PET-OMat-S (machine-learned potential) gives Co3GeRuSi3 in R3, rhombohedral a formation energy per atom of -0.49 eV atom⁻¹.
r2SCAN+rVV10 gives Fe2Ge2MnPt in P3m1, trigonal (remark: doubtful: it includes the strain energy of another functional's geometry) a formation energy per atom of -0.12 eV atom⁻¹.
SevenNet-l3i5 (machine-learned potential) predicts that Co6Ga6Mg in P6/mmm, hexagonal has a formation energy per atom of -0.27 eV atom⁻¹.
r2SCAN predicts that GeMgSb2 in Pna21, orthorhombic has a formation energy per atom of -0.13 eV atom⁻¹.
PET-OMat-S (machine-learned potential) predicts that Al6AsP5 in P3m1, trigonal has a formation energy per atom of -0.60 eV atom⁻¹.
PBEsol gives ordered In0.75Ga0.25S in I422, tetragonal a formation energy per atom of -0.40 eV atom⁻¹.
PBE predicts that Mo5Al3 in I4/mcm has a formation energy per atom of -0.15 eV atom⁻¹.
PBE gives BaHfIr6Si4 in P6/mmm, hexagonal (remark: doubtful: it includes the strain energy of another functional's geometry) a formation energy per atom of -0.56 eV atom⁻¹.